crystal, symmetry, case, method, substitutional energy [eV]
Hf4S3Se4Te, "P3m1, trigonal", "Zr(Hf) defect (site 2 of 4), 1 in 12", HSE06+D3(BJ), 0.01